Computed values

Formula, Symmetry, System, Functional, Remark, Result
a-InGaO (In:Ga = 1:1), -, "O atom (neighbours In at 2.09 Å (which has 6 O), In at 2.18 Å (5 O), In at 2.23 Å (6 O); 3.17 Å from the defect) at an O vacancy holding one H (charge -1; as H on metal; the missing O was bonded to 2 In and 1 Ga; nearest metals Ga at 1.9 Å, In at 2.3 Å, In at 2.5 Å, In at 3.6 Å and Ga at 3.7 Å)", HSE06 ΔSCF on r2SCAN geometries, "not checked against measurements; a learned potential made the glass; it may ionize in a larger cell; metals trap two of the electrons, and in HSE06 such forms are almost never as stable as charge +1; without the cell's charged background, about 0.2 eV higher per unit of positive charge", core-level O 1s binding-energy shift (relative to its element's mean in the defect-free film) -1.39 eV
tetragonal GeO₂, -, "v_{Ge}-Ta_{Ge}, in the most stable geometry along its diffusion pathway", HSE06, not checked against measurements, "relaxation volume (charge -3, Fermi level at the valence band top) 15.3 Å³; relaxation volume (charge -3, Fermi level at the conduction band bottom) -10.0 Å³"
a-InZnO (In:Zn = 1:2), -, "O atom (bonded to 1 In and 3 Zn at 1.92 to 2.13 Å), sample 7, generated by quenching, no defect introduced", LAK on r2SCAN geometries, such values missed their lab check; a learned potential made the glass, quadrupole coupling C_Q of ¹⁷O -1.18 MHz
"near-interfacial V_O defect with one S atom added, a-La₂O₃ on a-SiO₂", -, "a-La₂O₃ side of interface 1, d = 1.8 Å", HSE06, one site in one model; a metastable level; the passivant doesn't stay bonded at the defect; the defect moves or rebonds away from this site; includes a wider rearrangement of the stack; an unsure charge correction; its depth differs with its charge; this method missed its lab check, transition level above valence band of amorphous La2O3 (+6/+5) 3.63 eV
C, Fd-3m, "Si on C's site next to interstitial C, charge +1, C1 but nearly Cs symmetry, local vibrational mode: the highest of 3, mainly a stretch of C-C", r2SCAN, -, isotope shift of the harmonic wavenumber (¹³C in place of ¹²C at the defect's C) -36.3 cm-1; isotope shift of the harmonic wavenumber (¹³C in place of ¹²C at a C 1.30 Å from the defect's C) -31.0 cm-1
amorphous Ga-Zn oxide (Ga:Zn = 1:1), -, "O atom (bonded to 2 Ga and 1 Zn; 2.98 Å from the defect) at an O vacancy holding two H (charge +2; as one H on metal and a hydroxyl; the missing O was bonded to 2 Ga and 1 Zn; nearest metals Ga at 1.9 Å, Ga at 1.9 Å, Ga at 3.5 Å, Zn at 3.8 Å and Ga at 3.8 Å)", r2SCAN, "not checked against measurements; a learned potential made the glass; includes a lasting rearrangement of the glass; without the cell's charged background, about 0.2 eV higher per unit of positive charge; with the core hole its sign may differ", initial-state O 1s binding-energy shift (relative to its element's mean in the defect-free film) 0.39 eV; initial-state O 1s binding-energy shift (relative to the same atom without the defect) 0.20 eV
Ca/Ge co-substituted wurtzite GaN with cation-site fractions of 12.5% Ca and 12.5% Ge, -, "fully relaxed, one Ga₃₆Ca₆Ge₆N₄₈ SQS, lowest unconstrained polarization switching pathway found for 48 f.u.", r2SCAN, not checked against measurements, switching barrier 78.9 meV per formula unit
monoclinic ZrO₂, -, "Y_{Zr}-N_{O}, q = +3, S = 1/2, 3-fold coordinated O site with a mean Zr–O distance of 2.09 Å, approximate C1 symmetry", PBEsol on HSE06 geometries, -, net spin on all the N atoms 0.57 electrons; net spin on all the O atoms 0.39 electrons; net spin on all the Y atoms 0.00 electrons; net spin on all the Zr atoms 0.03 electrons
TaN, P-62m, W migration by the interstitial mechanism, optB86b-vdW on r2SCAN geometries, not checked against measurements; may not be converged with the cell's size, solution energy at the highest saddle (against bulk W) 12.08 eV
4H-SiC, P6₃mc, "As_{Si}-Al_{Si}, 4H polytype, charge 0, on the Si site with 4 C at 1.89 to 1.90 Å and the Si site with 4 C at 1.88 to 1.89 Å, atom: C with 2 Si at 1.87 Å, 1 As at 1.89 Å and 1 Al at 1.99 Å, 1.9 Å from the defect", HSE06 ΔSCF on r2SCAN geometries, such values missed their lab check, core-level C 1s binding-energy shift (relative to the same site in the perfect crystal) 0.11 eV; core-level C 1s binding-energy shift (relative to the mean over C's sites in the perfect crystal) 0.14 eV
nitrogen vacancy near the Si₃N₄/GaN(11̄00) interface, -, "distance from interface 2 into GaN = 4.4 Å, 4 bonds to Ga", HISS, one site in one model; the same calculation in HSE06 missed its lab check, transition level above valence band of GaN (+1/0) 3.51 eV; transition level above valence band of GaN (0/-1) 3.59 eV
ZnSnO₃ glass, -, "reaction Zn-O + NH3 → Zn-NH2 + H-O of one molecule with one Zn-O bond, at one 1.92 Å bond picked for a low transition state, with the attacked Zn bonded to 4 O, and the leaving O to 2 Zn and 1 Sn at angles of 123° and 125° to the bond, with the molecule beside it, before it reacts", r2SCAN+rVV10, a learned potential made the glass; other bonds change too, distance from the attacked Zn to the leaving O 1.96 Å; distance from the attacked Zn to the molecule's N 2.83 Å; distance from the molecule's N to the transferred H 1.03 Å; distance from the leaving O to the transferred H 1.66 Å
zircon (ZrSiO₄), -, "v_{Zr}, overall spin moment 2 μB when the defect charge is +2, 1 μB when it is +1", HSE06, such values missed their lab check, "relaxation energy (charge +2, from the geometry of charge +1) 1.07 eV; Huang Rhys factor (charge +2, from the geometry of charge +1) 24; effective phonon energy (charge +2, along the +2/+1 configuration coordinate) 37 meV; relaxation energy (charge +1, from the geometry of charge +2) 1.23 eV; Huang Rhys factor (charge +1, from the geometry of charge +2) 25; effective phonon energy (charge +1, along the +2/+1 configuration coordinate) 43 meV"
Q³ α-cristobalite SiO₂(101) surface (4.9 SiOH nm⁻²), -, "band of the bend of OH bonded to Si (mixed with the Si-O stretch of OH bonded to Si; motion of the slab's own bonds; the higher in wavenumber of 2 such; 3 modes per cell) at the reacting site before the step O-SiMe3* + Si2Cl6 → O-Si(SiCl3)Cl2* + SiMe3Cl (earlier: SiMe3(NMe2) binds at O-H and loses NMe2 as HNMe2; SiCl3 = trichlorosilyl), 1.6 nm² supercell", r2SCAN+rVV10, -, share of the named motion in the band 53 %
gaseous InH2Me, -, name: dihydrido(methyl)indium, G0W0@ωB97X-D3(BJ)//ωB97X-D3(BJ), not checked against measurements, "binding energy of occupied level 2 (counted from the highest, with levels of like energy grouped) 10.4 eV; binding energy of occupied level 3 (counted from the highest, with levels of like energy grouped) 14.0 eV; binding energy of occupied level 4 (counted from the highest, with levels of like energy grouped) 14.1 eV; binding energy of occupied level 5 (counted from the highest, with levels of like energy grouped) 21.8 eV; binding energy of occupied level 6 (counted from the highest, with levels of like energy grouped) 24.3 eV; binding energy of occupied level 7 (counted from the highest, with levels of like energy grouped) 24.7 eV"
Si₂Cl₆ adsorbed on a silicon-terminated NiSi₂(111) slab precovered with 7.8 chlorine atoms per nm², -, 1.15 nm² surface supercell, r2SCAN+rVV10//rev-vdW-DF2, the same calculation in rev-vdW-DF2 missed its lab check on clean surfaces, adsorption energy (negative if bound) -0.39 eV; change in adsorption energy from the clean surface (positive if weaker) 0.12 eV
"H/TiC(100) (single adatom, bare surface)", -, -, RPBE, not checked against measurements, adsorption energy from the free atom (negative if bound) -2.618 eV
ZrHfO₄, Pc, "La_{Zr}-Al_{Hf}, polar orthorhombic phase, Hf and Zr in alternate (001) planes, charge -1, spin 1/2, about C1 symmetry, nucleus: O with 2 Zr at 2.05 to 2.16 Å and 1 Hf at 2.12 Å, 4.57 Å from the atom with the most spin", r2SCAN on HSE06 geometries, this charge is never the stable one, quadrupole coupling eQVzz/h of ¹⁷O 1.50 MHz; net spin on the atom (in its Voronoi cell) 0.019 electrons
Si, -, "B_{Si}-Au_{Si}, overall spin moment 1 μB when the defect charge is +1, 2 μB when it is 0", HISS, the spin is unsure; such values missed their lab check, emission width at 0 K (electron capture at charge +1) 0.11 eV; emission width at 0 K (hole capture at charge 0) 0.11 eV
amorphous In-Zn oxide (In:Zn = 2:1), -, "O atom (bonded to 2 In and 2 Zn; 3.41 Å from the defect) at interstitial H (charge -1; as a hydroxyl; nearest metals Zn at 2.2 Å, In at 2.3 Å, In at 2.4 Å, In at 2.6 Å and Zn at 2.7 Å)", r2SCAN, "such values missed their lab check; a learned potential made the glass; it may ionize in a larger cell; metals trap two of the electrons, and in HSE06 such forms are almost never as stable as charge +1; includes a lasting rearrangement of the glass", quadrupole coupling C_Q of ¹⁷O -1.98 MHz; field-gradient asymmetry η 0.26
In₂O₃ in the amorphous phase, -, "O atom (bonded to 3 In; 2.82 Å from the defect) at an O vacancy (charge 0; the missing O was bonded to 4 In; nearest metals In at 1.9 Å, In at 2.0 Å, In at 2.4 Å, In at 2.5 Å and In at 3.6 Å)", r2SCAN, such values missed their lab check; a learned potential made the glass; it may ionize in a larger cell, quadrupole coupling C_Q of ¹⁷O 4.78 MHz; field-gradient asymmetry η 0.57
InGaZnO4 (R3m) with P on 11.1% of the In sites (1.4×10²¹ cm⁻³), -, "crystal with Ga and Zn in separate layers, periodic array of neutral dopants, at the undoped r2SCAN lattice, site symmetry m, no spin-orbit coupling", HSE06 on r2SCAN geometries, "not checked against measurements; another form is close in energy, and other methods may prefer it", theoretical mean energy of the impurity band in the gap (above the valence band edge) 1.53 eV; theoretical bottom of the impurity band in the gap (above the valence band edge) 1.33 eV; theoretical top of the impurity band in the gap (above the valence band edge) 1.58 eV; filling of the impurity band in the gap 100 %; share on P of the impurity band in the gap 36 %; share on P's neighbors of the impurity band in the gap 50 %
hydrogenated a-Si containing 10 atomic percent hydrogen (represented by H₁₂Si₁₀₈), -, "one Xe atom, at one cell's bottleneck, in a ring of 11 Si atoms, centred 2.19 Å from the nearest atom of the undisturbed glass, closest contact Xe to Si 2.90 Å, at the transition state", r2SCAN+rVV10, a learned potential made the glass; bonds of the glass change; a lower path may be missing, harmonic wavenumber of the guest with the glass held still (highest mode) 160 cm-1; harmonic wavenumber of the guest with the glass held still (2nd highest mode) 140 cm-1
bond cleavage in adsorbed SiI₂N(C(CH₃)(NCH(CH₃)₂))(CH(CH₃)₂) yielding the adsorbates SiIN(C(CH₃)(NCH(CH₃)₂))(CH(CH₃)₂) and I on CoSi₂(110) with mixed Co/Si termination, -, -, RPBE//rev-vdW-DF2, not checked against measurements, reaction energy (each species adsorbed separately) -0.28 eV
V_O–2H complex near the a-Al₂O₃/β-Ga₂O₃(2̄01) interface, -, "a-Al₂O₃ side of interface 1, d = 3.1 Å", HSE06, one site in one model; a lower structure may be missing; its depth differs with its charge; not checked against measurements, binding energy (positive if bound) relative to 2 free H atoms (charge +2 before and after) 4.74 eV; binding energy (positive if bound) relative to 2 free H atoms (Fermi level at the CBM of β-Ga2O3) 4.74 eV
substitutional W on an Ga site near the amorphous Al₂O₃/amorphous InGaZnO₄ interface, -, "0.6 Å into the amorphous InGaZnO4 from interface 2, at a site bonded to 5 O, Fermi level at the VBM of amorphous InGaZnO4, against bcc W and α-Ga", HISS, one site in one model; an unsure charge correction; a hybrid's energy for a metal is a doubtful reference; not checked against measurements, formation energy (charge +2) -6.37 eV
hydroxylated α-Al₂O₃(0001) surface with 15.3 bridging OH groups per nm², -, "N atom (bonded to 2 C and Ga; accepting an H bond from O; one of 3 alike) of intact adsorbed Ga(NMe2)3, adsorbate coverage of 0.73 per nm²", HSE06 ΔSCF on r2SCAN+rVV10 geometries, "its lab check passed, but had no case like this", "core-level N 1s binding energy (from the vacuum level of the adsorbate-free surface, calibrated to one measured line) 402.31 eV"
aqueous [Ce(C3H3O4)(H2O)7]³⁺, -, "tricapped trigonal prismatic, singlet, ligand bound by 2 carboxyl O, protonated at carboxyl O; ligand, in any protonation state: malonate", ωB97M-V/SMD//B3LYP-D4 with no outer waters, -, intrinsic atomic orbital charge on Ce 1.48 e; intrinsic atomic orbital charge on the malonate ligand -0.14 e; mean intrinsic atomic orbital charge per water ligand 0.24 e; intrinsic atomic orbital charge on the most positive H 0.444 e
a shorted capacitor of tetragonal (P4mm) PbTiO3 (001) between Ru-ended RuAl(001) electrodes, -, "16 cation planes thick, ending in TiO2 below and PbO above, CsCl-type RuAl strained to fit the film, abrupt single-domain model", r2SCAN+rVV10, not checked against measurements; the electrode is strained by up to 8.0%; an energy is sensitive to spin, energy difference between the polarities (polarized up minus down) 0.42 J/m²
AlRu, Pm3̄m, "chemical (antisite) disorder, LRO parameter η = 0.91 (η = 1 perfectly ordered, η = 0 random), spins initialized parallel", r2SCAN on PBEsol geometries, this functional tends to overestimate metals' moments, mean size of an atom's magnetic moment 0.05 μB; largest size of an atom's magnetic moment 1.54 μB
GaP (F-43m) with a substitutional carbon concentration of 1.5×10²¹ cm⁻³ (6.25% of the phosphorus sublattice), -, "periodic charge-neutral doping, pristine r2SCAN lattice constants, SOC not included", r2SCAN, the same calculation in HSE06 missed its lab check, theoretical change in the band gap (undoped host with as many holes in jellium) 0.047 eV; optical effective mass (undoped host with as many holes in jellium) 0.488 m_e; unscreened plasma energy (undoped host with as many holes in jellium) 2.09 eV
a-In–Ga–Zn–O with cation ratio In:Ga:Zn = 3:2:1, -, "O atom (bonded to 1 In and 2 Ga at 1.83 to 2.12 Å), sample 6, generated by quenching, no defect introduced", LAK on r2SCAN geometries, such values missed their lab check; a learned potential made the glass, quadrupole coupling C_Q of ¹⁷O 4.68 MHz